## bulk La<sub>2</sub>O<sub>3</sub> crystal in P-3m1, etch reaction 1/2 La2O3(s) + 3 CH3OH(g) → La(OCH3)3(g) + 1.5 H2O(g)
r²SCAN+rVV10 results
overall reaction energy per atom removed: 2.35 eV